Simulation summary

InGaSb2 (space group Cm, monoclinic) by optB88-vdW (remark: doubtful: it includes the strain energy of another functional's geometry) → formation energy per atom -0.09 eV/atom
argentic fluoride (AgF2) (space group P2_1/c, monoclinic), ε_biax = +1% in the (001) plane, all other strains zero by HSE06 → average DOS within approximately ±0.2 eV of the Fermi level 0.402 states/eV per atom, E_strain 0.844 meV/atom, mean biaxial stress (tension positive) 0.750 GPa
Hg2Cu3 (space group C2/m, monoclinic) by BEEF-vdW → average DOS within approximately ±0.2 eV of the Fermi level 0.309 states/eV per atom
La2VNiO6 (space group R-3, rhombohedral) by r²SCAN (remark: not the ground state) → formation energy per atom -2.98 eV/atom
HfZr2NiRu2 (space group I4mm) by HSEsol → volume 16.4 Å³/atom
HfRuI6 (space group P-31m, trigonal), (0001)-plane biaxial strain: +1.5% by rVV10 → volume 36.6 Å³/atom
Sn2GePb9 (space group P3m1, trigonal) by HSE06 (remark: without LO-TO splitting) → top zone-centre optical mode 174 1/cm
TiWSi (space group P4/nmm, tetragonal) by LDA → volume 15.0 Å³/atom
beta-wolfram, (110)-plane biaxial strain: +1.2% by GFN1-xTB (tight binding) (remark: without LO-TO splitting) → top zone-centre optical mode 374 1/cm
HfZrTi2Nb2N6 (space group Amm2) by HSE12s → volume 10.6 Å³/atom
ScC3O6H3 (space group R3m, rhombohedral) by HSE06 → theoretical smallest valence-to-conduction band gap at the same k-point 5.380 eV
TcNiPdSe6 (space group P312, trigonal) by r2SCAN+rVV10 (remark: without LO-TO splitting) → top zone-centre optical mode 250 1/cm
BiPTe2I2 (space group Pm, monoclinic) by PBEsol+D3 → formation energy per atom -0.30 eV/atom
GaAl5P3Sb3 (space group Pmm2) by PBEsol (remark: without LO-TO splitting) → top zone-centre optical mode 414 1/cm
cadmium(II) selenide (CdSe) (space group Fm-3m, cubic), ε_biax = +2% in the (001) plane, all other strains zero by PBEsol → average DOS within approximately ±0.2 eV of the Fermi level 0.317 states/eV per atom, average vF 4.025 10⁵ m/s, polarization-averaged intraband plasma energy 2.054 eV, unscreened plasma energy in the basal plane 1.990 eV, bare c-axis plasma frequency ωp,c 2.175 eV, ρ0λ averaged over transport directions 45.26 10⁻¹⁶ Ω m²
K4InI3Br2 (space group C2/m, monoclinic), [010] axis strained by +3%, remaining dimensions unchanged by r²SCAN (remark: without LO-TO splitting) → top zone-centre optical mode 124 1/cm
SiGe (space group P21), -2% uniaxial strain along [100] by r²SCAN → longest center-to-vertex distance in the Ge coordination polyhedron 2.470 Å, mean transverse normal strain 0.346 %
TaPt2Cu (space group I4/mmm, tetragonal) by EAM (force field) (remark: doubtful: it relaxed to a cell whose proportions differ from the given one's by over 8%) → single-crystal elastic constant C44 77.96 GPa, ν_VRH 0.395, polycrystalline longitudinal sound velocity 3.897 km s⁻¹, isotropic aggregate VS 1.626 km s⁻¹, Debye temperature (elastic) 224.3 K
Al4NP2Bi (space group Pmm2) by N12 (remark: doubtful: it relaxed to a cell whose proportions differ from the given one's by over 8%; without LO-TO splitting) → top zone-centre optical mode 581 1/cm
AgYAl (space group P6_3/mmc, hexagonal), at the lattice parameters of MgYAl by r²SCAN → average distance from each atom to its closest neighbor 2.939 Å, mean distance d_avg of the 3 nearest atoms from the Ag site 2.765 Å
IrAgCu2Al4 (space group Cmm2, orthorhombic) by HSE06 → theoretical band-gap energy 0.00 eV
BaCuAlSi2 (space group I-4m2, tetragonal) by MACE-MPA-0 (machine-learned potential) → isotropic shear modulus μ (Hill approximation) 40.56 GPa, Hill-averaged Young's modulus 99.25 GPa, single-crystal elastic constant C11 113.0 GPa, single-crystal elastic constant C12 30.52 GPa, single-crystal elastic constant C13 43.75 GPa, single-crystal elastic constant C33 79.48 GPa
Y2BiO2 (space group I4/mmm, tetragonal) by PBEsol → average DOS within approximately ±0.2 eV of the Fermi level 0.120 states/eV per atom
ZrRhPdPt (space group Pmmm, orthorhombic) by PET-OMat-S (machine-learned potential) → formation energy per atom -0.88 eV/atom